Calculated properties

| Formula | Symmetry | Case | Method | Remark | Result |
|---|---|---|---|---|---|
| amorphous SiO2 surface with an OH density of 4.1 nm⁻² | - | reaction O-H* + O-Co(C5H5)* → (O)2Co* + CpH (later ligand exchange; following O-H* + CoCp2 → O-Co(C5H5)* + CpH; the grafted Co is bonded to one O and one OH of the surface), A = 1.45 nm² per surface cell | rev-vdW-DF2//r2SCAN+rVV10 | r2SCAN+rVV10 missed its lab check on barriers; a spin crossing wasn't calculated; one patch of a glass that a learned potential made | E_act 1.50 eV; reverse barrier from the adsorbed products 0.63 eV; overall energy barrier including desorption (largest rise from any state to a later one) 2.13 eV |
| [VOF3(H2O)]− in water | - | trigonal bipyramidal, doublet | ωB97M-V/SMD//B3LYP-D4 with 12 explicit outer waters | - | total charge on the outer waters from IAO population analysis -0.14 e |
| amorphous InGaZnO4 cooled from the melt at 270 K/ps | - | In atom (bonded to 5 O; 3.42 Å from the defect) at interstitial H (charge -1; as a hydroxyl; nearest metals Ga at 2.2 Å, In at 2.6 Å, In at 2.6 Å, Zn at 2.9 Å and In at 3.4 Å) | HSE06 on r2SCAN geometries | such values missed their lab check, which had only other elements; a learned potential made the glass; it may ionize in a larger cell; metals trap two of the electrons, and in HSE06 such forms are almost never as stable as charge +1 | nuclear quadrupole interaction constant C_Q(¹¹⁵In) 179 MHz |
| amorphous Al2O3 surface with an OH density of 7.2 nm⁻² | - | reaction SiMe(NMe2)3 → SiMe(NMe2)2* + NMe2* (SiMe(NMe2)3 = tris(dimethylamino)(methyl)silane), surface cell area 1.11 nm², p = 10 Pa | transition-state theory on rev-vdW-DF2//r2SCAN+rVV10 | this method missed its lab check on sticking probabilities; a lower path may exist; one patch of a glass that a learned potential made; other bonds change too; the slab has a lower form; with estimated vibrations | log10(r_net / s⁻¹) per site at 150 °C, competing reactions neglected -15.8; log10(r_net / s⁻¹) per site at 250 °C, competing reactions neglected -13.8; log10(r_net / s⁻¹) per site at 350 °C, competing reactions neglected -12.5; log10(r_net / s⁻¹) per site at 450 °C, competing reactions neglected -11.9 |
| non-crystalline In–Ga–Zn oxide with [In]:[Ga]:[Zn] = 3:2:1 | - | 24 Ga atoms, sample 1, generated by quenching, no defect introduced | DFT-r2SCAN | such values missed their lab check; a learned potential made the glass | site-averaged absolute value of C_Q for ⁷¹Ga (all Ga sites) 16.9 MHz; average absolute ⁷¹Ga NQCC (C_Q) across the 16 sites bonded to 4 O atoms 18.1 MHz; average absolute ⁷¹Ga NQCC (C_Q) across the 8 sites bonded to 5 O atoms 14.4 MHz |
| formation of [Pb(C3H4N2)(H2O)4]²⁺ from [Pb(H2O)6]²⁺ and C3H4N2 with release of 2 H2O in aqueous solution | - | ligand, in any protonation state: pyrazole | DLPNO-CCSD(T)/CBS//B3LYP-D4 plus ωB97M-V/SMD solvation with no outer waters | the same calculation in ωB97M-V/SMD missed its lab check; the method's mean absolute error on like measurements is 9.5 log units | log K for binding at 25 °C 0.7 |
| CoCp(CO)2 adsorbed on bare Ir(111) | - | coverage 0.98 per nm², intact | r2SCAN+rVV10 | partly dissociated, with a bond stretched by over 18%; at best metastable, as a reacted form is lower in r2SCAN+rVV10 | shortest bond length between an Co atom of the adsorbate and an Ir atom of the surface 2.50 Å; shortest bond length between an C atom of the adsorbate and an Ir atom of the surface 1.91 Å; shortest bond length between an O atom of the adsorbate and an Ir atom of the surface 2.19 Å; largest change in Co-C bond length on adsorption 0.316 Å; largest change in C-O bond length on adsorption 0.115 Å; largest change in d(C–C) from the free to the adsorbed molecule 0.020 Å |
| clean Ru(0001) | - | reaction [C4H7O2]* + Ru(EtCp)2 → EtCp* + [C4H7O2]Ru(EtCp)* (Ru(EtCp)2 = bis(ethylcyclopentadienyl)ruthenium) at a full inhibitor layer of butanoic acid (bound by nPrCOOH → C4H7O2* + ½ H2; 6.3 per nm²), less one molecule per cell,, A = 1.57 nm² per cell | r2SCAN+rVV10 | not checked against measurements; from a constrained structure, not a true saddle | ΔE‡ relative to the separated reactants 6.86 eV; surface reaction barrier starting from the adsorbed state 7.38 eV |
| gas-phase abstraction Ir(EtCp)(cod) + CH3 → Ir(cyclo[C(CH2CH2)CHCHCHCH])(cod) + CH4 | - | cod: 1,5-cyclooctadiene | PW6B95-D3(BJ)//ωB97X-D3(BJ) | the same calculation in ωB97M-V missed its lab check on transition metals' reaction enthalpies | enthalpy change from reactants to products at 298 K -18.6 kJ/mol |
| chlorine substituting for oxygen in amorphous indium gallium oxide with In:Ga = 2:1 | - | n-type limit (EF at the CBM), ½Cl2 and ½O2 reservoirs, O site with pre-defect bonds to In of 2.16, 2.17, 2.25 and 2.30 Å | DFT-HSE06 | a learned potential made the glass; not checked against measurements; one site in one model; may include the glass's own relaxation | charged-state formation energy (q = +1) 1.89 eV; charged-state formation energy (q = -1) 4.33 eV |
| bare W(110) | - | reaction Ru(tmm)(CO)3 → Ru(tmm)(CO)2* + CO* (Ru(tmm)(CO)3 = tricarbonyl(trimethylenemethane)ruthenium) at a full inhibitor layer of pyridine (bound by pyridine → C5H4N* + ½ H2; 4.7 per nm²), less one molecule per cell,, 1.48 nm² cell | r2SCAN+rVV10 | not checked against measurements; from a constrained structure, not a true saddle | ΔE‡ relative to the separated reactants 1.07 eV; surface reaction barrier starting from the adsorbed state 1.92 eV; transition-state energy difference between the inhibited and uninhibited surfaces (inhibited − uninhibited, each at its best site) 6.80 eV |
| RuO4 adsorbed on diamond(100)-(2×1), with one H on each dimer atom | - | coverage 0.99 per nm², intact | r2SCAN+rVV10 | the gap nearly closes, so it's sensitive to the cell and method | E_def(surface) 0.00 eV; adsorbate distortion energy 0.01 eV; interaction term of the adsorption energy, with adsorbate and surface in their deformed geometries -0.46 eV; non-local van der Waals contribution to the adsorption energy -0.23 eV; zero-point energy change upon adsorption (ΔZPE) 0.00 eV; ω_max of the adsorbate (harmonic) 974 cm-1 |
| Ta(CH3)2Cl adsorbed on N-terminated ε-TaN(10-11) | - | - | rev-vdW-DF2 | - | net adsorbate charge (Bader partitioning of the electron density) 0.18 e; adsorption-induced work function change at a coverage of one adsorbate per 1.12 nm² 0.20 eV; ω_max of the adsorbate (harmonic) 3033 cm-1 |
| neutral S atom interacting with a neutral Xe atom in vacuum | - | lowest electronic state obtained, classical binary collision, repulsive part of the potential only, energy in the centre-of-mass frame | scalar-relativistic PBE0 | not checked against measurements | cross section for momentum transfer at an energy of 100 eV 4.73 Å²; cross section for momentum transfer at an energy of 300 eV 2.79 Å²; cross section for momentum transfer at an energy of 1000 eV 1.38 Å²; cross section for momentum transfer at an energy of 3000 eV 0.654 Å² |
| Si | Fd-3m | in tension along [210], other stresses relaxed | HSE06 on r2SCAN geometries | the same calculation in r2SCAN missed its lab check; a rough estimate, from a coarse k-mesh | tensile σ_ideal (estimated at r2SCAN ε_peak) 21.9 GPa |
| 3C-SiC | - | F substituting for C, most favourable atomic arrangement for each defect charge | DFT-HSE06 | not checked against measurements | (+3/+2) CTL above the VBM 1.10 eV; shift per unit pressure of the (+3/+2) defect level measured from the valence band edge, ET − EV 3 meV/GPa; d[EC − ε(+3/+2)]/dP -5 meV/GPa |